r²SCAN run on Ta2MoIr (No. 225), Cu in dilute solid solution finished: solution energy of Cu = -0.06 eV, heat of solution of copper at its solubility limit = -0.06 eV, volume change per Cu solute atom = -5.2 Å^3, change in heat of solution ΔH_sol on going from the elemental reference to saturation = 0.00 eV
r²SCAN run on Co10GaB3 (No. 225), Cu in dilute solid solution finished: solution energy of Cu = 0.38 eV, heat of solution of copper at its solubility limit = 0.38 eV, volume change per Cu solute atom = 1.1 Å^3, change in heat of solution ΔH_sol on going from the elemental reference to saturation = 0.00 eV
r²SCAN run on TiNb5C6 (No. 12), Cu in dilute solid solution finished: solution energy of Cu = 2.67 eV, heat of solution of copper at its solubility limit = 2.67 eV, volume change per Cu solute atom = 8.6 Å^3, change in heat of solution ΔH_sol on going from the elemental reference to saturation = 0.00 eV
r²SCAN run on NiIr3 (No. 139), Cu in dilute solid solution finished: solution energy of Cu = 0.17 eV, heat of solution of copper at its solubility limit = 0.17 eV, volume change per Cu solute atom = -2.4 Å^3, change in heat of solution ΔH_sol on going from the elemental reference to saturation = 0.00 eV
r²SCAN run on Co4Al (No. 87), Cu in dilute solid solution finished: solution energy of Cu = 0.10 eV, heat of solution of copper at its solubility limit = 0.10 eV, volume change per Cu solute atom = -2.5 Å^3, change in heat of solution ΔH_sol on going from the elemental reference to saturation = 0.00 eV
r²SCAN run on LaTa2Ir2 (No. 139), Cu in dilute solid solution finished: solution energy of Cu = 0.34 eV, heat of solution of copper at its solubility limit = 0.39 eV, volume change per Cu solute atom = -7.7 Å^3, change in heat of solution ΔH_sol on going from the elemental reference to saturation = 0.05 eV
r²SCAN run on V5Co (No. 65), Cu in dilute solid solution finished: solution energy of Cu = 0.29 eV, heat of solution of copper at its solubility limit = 0.29 eV, volume change per Cu solute atom = 2.3 Å^3, change in heat of solution ΔH_sol on going from the elemental reference to saturation = 0.00 eV
r²SCAN run on Ta2NbAu2 (No. 139), Cu in dilute solid solution finished: solution energy of Cu = 0.10 eV, heat of solution of copper at its solubility limit = 0.14 eV, volume change per Cu solute atom = -4.7 Å^3, change in heat of solution ΔH_sol on going from the elemental reference to saturation = 0.04 eV
r²SCAN run on ScAu4 (No. 87), Cu in dilute solid solution finished: solution energy of Cu = 0.27 eV, heat of solution of copper at its solubility limit = 0.27 eV, volume change per Cu solute atom = -4.7 Å^3, change in heat of solution ΔH_sol on going from the elemental reference to saturation = 0.01 eV
r²SCAN run on HfTi5N5 (C2/m), dilute Cu solute finished: solution energy of Cu = 2.50 eV, heat of solution of copper at its solubility limit = 2.59 eV, volume change per Cu solute atom = 0.0 Å^3, change in heat of solution ΔH_sol on going from the elemental reference to saturation = 0.09 eV
r²SCAN run on Nb4MoSb4 (No. 87), Cu in dilute solid solution finished: solution energy of Cu = 1.02 eV, heat of solution of copper at its solubility limit = 1.02 eV, volume change per Cu solute atom = -0.2 Å^3, change in heat of solution ΔH_sol on going from the elemental reference to saturation = 0.00 eV
r²SCAN run on molybdenum triboride (No. 166), Cu in dilute solid solution finished: solution energy of Cu = 2.90 eV, heat of solution of copper at its solubility limit = 2.90 eV, volume change per Cu solute atom = 8.2 Å^3, change in heat of solution ΔH_sol on going from the elemental reference to saturation = 0.00 eV